Nb2VMn3 (P4/mmm); HSE06; atomic volume 13 Å³ per atom